First-principles data

We ran PET-OMat-S (machine-learned potential) on a Zr_{Y} center in intermetallic LaY2In9 [P4/mmm] (on 1 of 4 sublattice sites) and found that its substitution energy is 0.83 eV.

When a Zr_{Sc} center in intermetallic LaScNi4 [F-43m] (on 1 of 4 sublattice sites) is calculated with r²SCAN+rVV10, the substitution energy is 0.56 eV.

We ran DFT (r2SCAN) on a F_{O} center (site 2 of 2) in 9R-BaRuO3 (on 1 of 18 sublattice sites) and found that its substitution energy is -1.04 eV.

When a Sb_{P} center (site 2 of 4) in In2GaP2As [Cm] (on 1 of 12 sublattice sites) is calculated with DFT (r2SCAN), the substitution energy is 0.78 eV.